DFT results

When Zn₂TiTe₄ (I4̄) is calculated with r2SCAN+rVV10, the average volume per atom is 30.6 Å³ per atom.

We ran r2SCAN+rVV10 on OsSbSe (P2₁/c) and found that its bulk modulus is 152 GPa.

We ran derived from diffusion Monte Carlo on cohesion (with LDA's fixed nodes) and from the RPA on formation and cohesion (on r2SCAN's orbitals) on MgB2C6 (P21/c) and found that its cohesive-energy deficit in the random-phase approximation (RPA) is 0.40 eV atom⁻¹.

When the (11-20) surface of Co15Ni2Pd (P-62m) is calculated with r2SCAN meta-GGA, the surface formation energy is 2.26 J m-2.

When Cu₂ZnMn(AsO₄)₂ (C2/m) (start: HSE06) is calculated with DFT (HSE06), the HSE06 generalized Kohn–Sham gap underlying the G₀W₀ calculation is 1.58 eV.

When MgFe2O4 (Fd-3m) is calculated with r2SCAN meta-GGA, the computed bandgap is 1.45 eV.

We ran r2SCAN meta-GGA on K₃TlP₂ (Ibam) and found that its average volume per atom is 32.3 Å³ per atom.

When Ga₂Sn₂O₅ (Cccm) is calculated with r2SCAN+rVV10, the computed bandgap is 1.96 eV.

When RbK₂LiGe₂Si₂ (Pmmn) is calculated with r2SCAN meta-GGA, the E_f is -0.23 eV atom⁻¹.

When PdGeAs₂ (Cc) is calculated with r2SCAN+rVV10, the crystallographic density Dx is 7.14 g/cm³, the E_compound − E_competing phases is 35 meV per atom, the cohesive energy (E_coh) is 3.89 eV atom⁻¹ and the DOS at EF is 0.19 per eV per atom.

When InSbSiSe₅ (P2₁/c) is calculated with r2SCAN+rVV10, the computed minimum direct band gap is 0.64 eV.

We ran r2SCAN+U+rVV10 on Cu2O(SeO4) (C2/c) and found that its average volume per atom is 11.4 Å³ per atom.

We ran r2SCAN meta-GGA on CuIn₃Si₂ (P6₃/mmc) and found that its net magnetic moment μ is 0.00 μB/atom.

We ran r2SCAN meta-GGA on SrAlSbO4 (Pnma) and found that its E_f is -2.66 eV atom⁻¹.

We ran r2SCAN+DMFT at 600 K with a fixed double counting, paramagnetic on Ca₇LaCo₈N₈ (P4̄m2) and found that its paramagnetic DMFT band gap is 0.0 eV, its maximum DMFT instantaneous local moment √⟨m_z²⟩ is 1.64 Bohr magnetons and its largest screened local moment along one axis from paramagnetic DMFT is 1.06 Bohr magnetons.

We ran r2SCAN meta-GGA on B2 PdAl (Pm3̄m) and found that its net magnetic moment μ is 0.00 μB/atom.

We ran r2SCAN+U on Al₃CrO₆ (R3̄) and found that its average volume per atom is 8.8 Å³ per atom.

When V₃Zn₂N(211) surface (P4₁32) is calculated with r2SCAN meta-GGA, the surface formation energy is 2.63 J m-2.

We ran r2SCAN meta-GGA on Ti₂TcO₆ (P2₁/c) and found that its average volume per atom is 10.5 Å³ per atom.

When Ni₂ZrS₄ (P6₃/mmc) is calculated with r2SCAN+rVV10, the crystallographic density Dx is 4.59 g/cm³, the E_compound − E_competing phases is 143 meV per atom, the cohesive energy (E_coh) is 4.93 eV atom⁻¹ and the DOS at EF is 0.60 per eV per atom.

When BiMnRhSe₄ (P2₁/c) is calculated with r2SCAN+rVV10, the average volume per atom is 22.0 Å³ per atom.

When Ni2Pd6B (Fm-3m) is calculated with r2SCAN meta-GGA, the crystallographic density Dx is 10.30 g/cm³ and the cohesive energy (E_coh) is 4.50 eV atom⁻¹.

When Cu2ThO4 (I41/a) is calculated with r2SCAN meta-GGA, the max. AM spin splitting is 0.29 eV, the mean altermagnetic band splitting is 0.053 eV and the energy gain of the most stable altermagnetic configuration over the lowest non-altermagnetic one is 0.3 meV per magnetic atom.

When TiRe(111) surface (Pm3̄m) is calculated with r2SCAN meta-GGA, the surface formation energy is 3.07 J m-2.